Simulation summary

1. AlH(CH3)2 adsorbed on F-precovered (17.2 nm⁻²) Al-terminated Al3Ta(110), 1.4 nm² cell: rev-vdW-DF2 (remark: the surface itself rearranges; an adsorbed state may be short-lived; it may split as it lands; the layer has a lower arrangement that the search missed; may include a further rebuilding of the surface; the layer is metastable) Bader charge on the adsorbate (net) 0.05 e, adsorbate-induced work function change 0.44 eV, top harmonic vibrational frequency of the adsorbed species 2994 cm^-1
2. cyclo[C(CH3)(NCH3)N(CH3)SiH2] on NiSi(010), terminated by both Ni and Si, axes b < a < c: rev-vdW-DF2 (remark: a bond is so stretched that an adsorbate may be little more than its pieces; some starts fell apart, so it may be short-lived) Bader charge on the adsorbate (net) -0.88 e, work function change upon adsorption at one adsorbate per 1.16 nm² -1.02 eV, top harmonic vibrational frequency of the adsorbed species 3019 cm^-1
3. acac adsorbed on Al-terminated Ni2Al3(10-11), acac: acetylacetonate: rev-vdW-DF2 Bader charge on the adsorbate (net) -2.54 e, work function change upon adsorption at one adsorbate per 1.21 nm² -0.40 eV, top harmonic vibrational frequency of the adsorbed species 3045 cm^-1
4. CO/RhSi(011) (MnP-type, b < a < c setting, Si-terminated) with 2.5 Cl/nm² preadsorbed, 1.58 nm² cell: rev-vdW-DF2 Bader charge on the adsorbate (net) -0.19 e, adsorbate-induced work function change 0.06 eV, top harmonic vibrational frequency of the adsorbed species 1884 cm^-1